Simulation summary

compound  space group  case  functional  remark  result
OH-terminated amorphous SiO2 (4.1 OH nm⁻²)  -  reaction Ru(PhEt)(Et-chd) → Ru(PhEt)* + Et-chd (Ru(PhEt)(Et-chd) = (1-ethyl-1,4-cyclohexadiene)(ethylbenzene)ruthenium) at a full inhibitor layer of bis(dimethylamino)dimethylsilane (bound by SiMe2(NMe2)2 + H* → SiC4H12N* + C2H7N; 2.1 per nm²), less one molecule per cell,, 1.45 nm² slab cell, gas phase at 10 Pa  transition-state theory on r²SCAN+rVV10  not checked against measurements; from a constrained structure, not a true saddle; one patch of a glass that a learned potential made; other bonds change too; the constraint may raise the top; the products lie above the transition state; the reference layer relaxed to a lower form; the slab has a lower form; with estimated vibrations  log10 of the net turnover frequency in s⁻¹ at 150 °C, neglecting competing reactions -28.2; log10 of the net turnover frequency in s⁻¹ at 250 °C, neglecting competing reactions -23.2; log10 of the net turnover frequency in s⁻¹ at 350 °C, neglecting competing reactions -19.8
tetragonal tin monoxide  -  point defect Fe_Sn, atoms exchanged with reservoirs of the pure elements  rev-vdW-DF2 with HSE06 band edges  an unsure finite-size correction; not checked against measurements  formation energy with the Fermi level at midgap 1.30 eV; ground-state defect charge for EF − EV = Eg/2 0.00 e
isolated Pt_ad on pseudomorphic Pt_2ML/Ru(0001)  -  -  r²SCAN+rVV10  the added element's arrangement is assumed  nearest-neighbor Pt distance at the saddle point of the minimum-barrier hop 2.50 Å; zTS − z_top(clean) for the lowest-barrier hop 1.97 Å; Bader charge at the saddle point for the most favorable hop -0.01 e; absolute Hirshfeld spin moment of the adatom at the saddle point of the easiest hop 0.00 μB
interstitial H near the interfaces of ZrO2 over SiO2 on Si(001)  -  1.0 Å into the Si from interface 1, the upper (001) face of Si against SiO2, bonded to 2 Si at charge +1, bonded to 1 Zr at charge -1  r2SCAN  one site in one model; a lower state of another sort isn't counted; its depth differs with its charge; the same calculation in HSE06 missed its lab check  effective correlation energy U_eff at charge state 0 -1.81 eV
alpha-alumina  R-3c  vacancy-assisted diffusion of substitutional Ge on Al sites, path: the lowest for long-range travel within one plane, charge -2  HSE06  a rival form or path lies close; not checked against measurements  lowest eigenvalue of the saddle-point elastic dipole tensor relative to the orientation-averaged ground state (positive for lattice expansion) -10.8 eV; middle eigenvalue of ΔP = P_saddle − ⟨P_ground state⟩, with ⟨ ⟩ the average over orientations (positive for lattice expansion) -0.4 eV; largest eigenvalue of ΔPij = Pij(saddle) − ⟨Pij(ground state)⟩ averaged over orientations (positive for lattice expansion) 19.5 eV
amorphous In-Ga-Zn-O (In:Ga:Zn = 1:3:6)  -  Zn atom (neighbours O at 2.00, 2.01 and 2.03 Å; nearest metal Zn at 2.83 Å; 2.19 Å from the defect) at an O vacancy holding one H (charge 0; as H on metal; the missing O was bonded to 1 Ga and 3 Zn; nearest metals Zn at 1.8 Å, Ga at 1.9 Å, Zn at 2.2 Å, Zn at 2.7 Å and Zn at 3.5 Å)  HSE06 on r²SCAN geometries  not checked against measurements; a learned potential made the glass; it may ionize in a larger cell; the isotropic part lacks core polarization; this form is never the stable one in HSE06  zinc-67 isotropic hyperfine constant 143 MHz; principal ⁶⁷Zn HFCC (smallest in magnitude) 137 MHz; ⁶⁷Zn HFC tensor principal value of intermediate magnitude 138 MHz; ⁶⁷Zn hyperfine coupling Azz (largest-magnitude principal value) 152 MHz
otherwise adsorbate-free Si(001)-(2×1) slab containing rebonded SB steps  -  reaction CH3* + H* → CH4(g) (recombinative desorption) at the two atoms of the upper terrace's last dimer (Ge-CH3 and Ge-H), 4.73 nm² surface cell  r²SCAN+rVV10  other bonds change too; the steps were kept buckled, though a level form with spins is lower in some methods; the surface rearranged as it relaxed  zero-point energy correction to the activation energy -0.10 eV
gaseous MnI(CO)2  -  name: dicarbonyliodomanganese  ωB97M-V//ωB97X-D3(BJ)  not checked against measurements; spin-contaminated  adiabatic electron affinity 1.69 eV
IGZO  P2/m  point defect N_O, Ga and Zn ordered in rows, charge +4, C1 symmetry, local vibrational mode: the 3rd highest of 3 found about its light atoms, mostly of atoms other than the defect's N  RPBE at r²SCAN's lattice  its lab check passed, but had no case like this; further local modes may be missing  harmonic frequency ω 733 cm-1
rearranged OH-bearing amorphous Ta2O5 surface at an adsorbed HF coverage of 0.8 nm⁻²  -  removal of one surface atom as H2O(g), 1.27 nm² surface cell  RPBE//r²SCAN+rVV10  not checked against measurements; an upper bound; one patch of a glass that a learned potential made  E_removal (easiest site found, any ligands from the surface) 0.67 eV
SnO2:S (P42/mnm, 3.12% of the O sublattice, [S] = 1.7×10²¹ cm⁻³)  -  periodic array of neutral dopants, at the undoped r2SCAN lattice, site symmetry m, no spin-orbit coupling  TASK on r²SCAN geometries  not checked against measurements; another form is close in energy, and other methods may prefer it  free carriers per dopant in the host bands 0.00
B2CaRh3  P6/mmm  r2SCAN-relaxed structure  PBEsol + Boltzmann transport with a constant mean free path  the same calculation in r2SCAN missed its lab check; a component's sign depends on the scattering that is assumed  ordinary low-field Hall coefficient RH for B ∥ a at 295 K (negative for electrons) -0.950 ×10⁻¹⁰ m³/C; low-field ordinary RH (295 K, H ∥ c) 1.95 ×10⁻¹⁰ m³/C; ordinary RH at 295 K (low-field limit, directional average, negative if electron-like) 0.017 ×10⁻¹⁰ m³/C